Computed values

compound, space group, case, functional, remark, result
Ba2CdP2(100) surface, "Cmc2_1, no. 36", t_film = 8.9 Å, r2SCAN, -, electron affinity 2.33 eV
MnP-type PdSi, Pnma, "Co substituting for Pd, 1 in 16", SevenNet-0 (machine-learned potential), doubtful: it relaxed to a cell whose proportions differ from the given one's by over 8%, substitutional energy 0.09 eV